Computed values

We ran r²SCAN+rVV10 on polar orthorhombic (Pca21) Hf0.5Zr0.5O2 with Ge on 6.25% of the cation sites ((001) film at +1% biaxial strain, one quasi-random Hf15Zr15Ge2O64 cell) and found that its effective coordination number of Ge is 5.5, its average bond length of Ge is 1.917 angstrom, its effective coordination number of Hf is 6.3, its average bond length of Hf is 2.121 angstrom, its effective coordination number of Zr is 6.5 and its average bond length of Zr is 2.142 angstrom.
When germanium-doped ZrO2 in the polar Pca2_1 phase, Ge on 6.25% of cation sites (clamped to the polar phase's (001) plane at +3% biaxial strain, in its own lowest orientation, one quasi-random Zr30Ge2O64 cell) is calculated with r²SCAN+rVV10, the effective coordination number of Ge is 5.5, the average bond length of Ge is 1.915 angstrom, the effective coordination number of Zr is 6.1, the average bond length of Zr is 2.132 angstrom, the effective coordination number of O is 3.0 and the average bond length of O is 2.113 angstrom.